When GdAu2(SO4)4 (C2/m) is calculated with r2SCAN, the magnetic polarization J is 0.29 T.
When LaAuCd2 (Cmcm) is calculated with r2SCAN, the NN Au–Cd separation is 2.86 Å and the NN La–Au separation is 3.07 Å.
We ran r2SCAN+rVV10 on Na2ErYTe4 (P2/m) (remark: 4f levels left out) and found that its E_hull is 0.0 meV/atom, its crystal density is 5.48 g/cc and its formation energy per atom including spin-orbit coupling is -1.551 eV/atom.
We ran r2SCAN on Tb11Ni4In9 (Cmmm) and found that its average net Bader charge per Tb atom is 1.32 e, its average net Bader charge per Ni atom is -1.28 e and its average net Bader charge per In atom is -1.05 e.
We ran r2SCAN on La3Rh4Ga2 (C2/m) and found that its spectral reflectance R(λ) at 450 nm is 51 %, its spectral reflectance R(λ) at 550 nm is 52 %, its spectral reflectance R(λ) at 633 nm is 53 % and its spectral reflectance R(λ) at 650 nm is 53 %.
When K3Er3SnS8 (R-3m) is calculated with r2SCAN+rVV10, the volume is 26.1 Å3/atom.
We ran r2SCAN on KNaSiF6 (potassium sodium hexafluorosilicate) (Pnma) and found that its average net Bader charge per K atom is 0.92 e, its average net Bader charge per Na atom is 0.92 e, its average net Bader charge per Si atom is 3.41 e and its average net Bader charge per F atom is -0.88 e.
When Ca2In3Sn3 (Pmmm) is calculated with r2SCAN, the average Bader volume of Ca is 14.4 Å3, the average Bader volume of In is 28.2 Å3 and the average Bader volume of Sn is 32.0 Å3.
We ran r2SCAN on CaZrO3 (calcium zirconate) (Cmcm) and found that its density of states effective mass for electrons is 0.89 m₀, its effective density of states in the conduction band at 300 K is 2.1e+19 cm^-3, its CB1–CB2 separation is 0.57 eV, its valence-band hole effective mass is 1.2 m₀, its density of states effective mass of holes is 1.4 m₀ and its Nv at 300 K is 4.1e+19 cm^-3.
We ran r2SCAN on Ti3PdAl4 (P4/mmm) and found that its hyperbolic window width is 0.00 eV and its avg. Im ε_inter for λ from 800 to 2500 nm is 35.
When CuNb2Se4 (P3m1) is calculated with r2SCAN+rVV10, the real part of the relative permittivity at 633 nm is 12 and the imaginary dielectric function ε2(633 nm) is 7.6.
We ran r2SCAN on Li3Pd4Ga2 (P-3m1) and found that its Fermi-level density of states is 0.25 per eV per atom.
We ran r2SCAN on LaNiGa3 (I-4m2) and found that its real part of the relative permittivity at 633 nm is 5.1 and its imaginary dielectric function ε2(633 nm) is 17.
We ran r2SCAN on Sc3NbPt12 (P4/mmm) and found that its real part of the relative permittivity at 633 nm is 19 and its imaginary dielectric function ε2(633 nm) is 35.
When VNi4Pd2 (P1) is calculated with r2SCAN, the average net Bader charge per V atom is 1.21 e, the average net Bader charge per Ni atom is -0.09 e and the average net Bader charge per Pd atom is -0.42 e.
When monoclinic lanthanum scandium borate (C2/c) is calculated with HSE06, the theoretical minimum direct band gap is 6.53 eV and the theoretical band gap in the presence of spin-orbit coupling is 6.42 eV.